Calculated properties

formula	space group	theory	result
HfRh2	Pnma	DFT-r2SCAN	minimum hafnium–rhodium bond distance d_min 2.66 Å
cubic Ti₃CuAl₂C	Fd3̄m, no. 227	DFT-r2SCAN	minimum titanium–carbon bond distance d_min 2.14 Å; minimum copper–aluminum bond distance d_min 2.49 Å
cubic VWMoRu	F4̄3m, no. 216	DFT-r2SCAN	minimum vanadium–molybdenum bond distance d_min 2.67 Å; minimum vanadium–ruthenium bond distance d_min 2.67 Å; minimum tungsten–molybdenum bond distance d_min 2.67 Å
Li4Sc3TaS8	R-3m	DFT-r2SCAN	minimum tantalum–sulfur bond distance d_min 2.53 Å; minimum scandium–sulfur bond distance d_min 2.57 Å; minimum lithium–sulfur bond distance d_min 2.61 Å
Sc3GeS2	P-3m1	DFT-r2SCAN	minimum scandium–sulfur bond distance d_min 2.63 Å; minimum scandium–germanium bond distance d_min 2.66 Å
rhombohedral Ca₃Ni₇Pd₂	R3̄m, no. 166	DFT-r2SCAN	first-neighbor distance r(Ni–Ni) 2.48 Å; minimum nickel–palladium bond distance d_min 2.55 Å; minimum calcium–nickel bond distance d_min 2.86 Å; minimum calcium–palladium bond distance d_min 2.89 Å
tetragonal Rb₂NaInBr₆	I4/m, no. 87	r2SCAN+rVV10	minimum indium–bromine bond distance d_min 2.67 Å; minimum sodium–bromine bond distance d_min 2.84 Å; minimum rubidium–bromine bond distance d_min 3.49 Å
orthorhombic Zr₂Ga₂Al	Fdd2, no. 43	DFT-r2SCAN	minimum gallium–aluminum bond distance d_min 2.54 Å; minimum zirconium–gallium bond distance d_min 2.83 Å
rhombohedral K₂Pd₃PtSe₆	R3̄m, no. 166	r2SCAN+rVV10	minimum palladium–selenium bond distance d_min 2.46 Å; minimum platinum–selenium bond distance d_min 2.51 Å; minimum potassium–palladium bond distance d_min 3.32 Å
YAu6Al	C2/m	DFT-r2SCAN	minimum gold–aluminum bond distance d_min 2.59 Å; minimum yttrium–gold bond distance d_min 2.88 Å
rhombohedral Cs₃ZnMn₂Cl₉	R3m, no. 160	r2SCAN+U+rVV10	minimum zinc–chlorine bond distance d_min 2.46 Å; minimum manganese–chlorine bond distance d_min 2.52 Å; minimum cesium–chlorine bond distance d_min 3.59 Å
monoclinic RbLa(CO₃)₂	C2/c, no. 15	DFT-r2SCAN	minimum carbon–oxygen bond distance d_min 1.27 Å; minimum lanthanum–oxygen bond distance d_min 2.43 Å; minimum rubidium–oxygen bond distance d_min 2.92 Å
Hf2Pd2Ag2InAl	P-4m2	DFT-r2SCAN	minimum hafnium–palladium bond distance d_min 2.77 Å; minimum palladium–aluminum bond distance d_min 2.77 Å; minimum hafnium–silver bond distance d_min 2.79 Å; minimum silver–indium bond distance d_min 2.88 Å
C16H14CuI2N2O5	P-1	r2SCAN+rVV10	minimum carbon–iodine bond distance d_min 2.14 Å
tetragonal Ti₅GeSb₂	I4/mcm, no. 140	DFT-r2SCAN	first-neighbor distance r(Ge–Ge) 2.59 Å; first-neighbor distance r(Ti–Ti) 2.59 Å; minimum titanium–germanium bond distance d_min 2.69 Å; minimum titanium–antimony bond distance d_min 2.74 Å
orthorhombic Ba₂FeF₆	Cmce, no. 64	r2SCAN+U	minimum iron–fluorine bond distance d_min 1.96 Å; minimum barium–fluorine bond distance d_min 2.65 Å
monoclinic Mg₈In₂Sn	C2/m, no. 12	DFT-r2SCAN	minimum magnesium–indium bond distance d_min 3.07 Å; minimum magnesium–tin bond distance d_min 3.16 Å
Sr2Ir2Zn3	C2/m	DFT-r2SCAN	minimum iridium–zinc bond distance d_min 2.54 Å; minimum strontium–iridium bond distance d_min 3.05 Å
monoclinic ScPd₃Si₂	C2/m, no. 12	DFT-r2SCAN	minimum palladium–silicon bond distance d_min 2.33 Å; minimum scandium–palladium bond distance d_min 2.89 Å; minimum scandium–silicon bond distance d_min 2.94 Å
tetragonal ScPd₅Zn₄	P4/mmm, no. 123	DFT-r2SCAN	minimum palladium–zinc bond distance d_min 2.64 Å; minimum scandium–palladium bond distance d_min 2.75 Å
triclinic RbAg₂TaBr₈	P1̄, no. 2	r2SCAN+rVV10	minimum tantalum–bromine bond distance d_min 2.50 Å; minimum silver–bromine bond distance d_min 2.62 Å; minimum rubidium–bromine bond distance d_min 3.42 Å
tetragonal KTl₂TaSe₄	I4̄2m, no. 121	r2SCAN+rVV10	minimum tantalum–selenium bond distance d_min 2.40 Å; minimum thallium–selenium bond distance d_min 3.19 Å; minimum potassium–selenium bond distance d_min 3.30 Å
monoclinic Tl₃SmAc₂Se₆	C2/m, no. 12	r2SCAN+rVV10	minimum samarium–selenium bond distance d_min 2.94 Å; minimum actinium–selenium bond distance d_min 3.10 Å; minimum thallium–selenium bond distance d_min 3.30 Å
hexagonal Zr₅GaGe₃	P6₃/mcm, no. 193	DFT-r2SCAN	minimum zirconium–gallium bond distance d_min 2.69 Å; minimum zirconium–germanium bond distance d_min 2.83 Å; first-neighbor distance r(Zr–Zr) 2.86 Å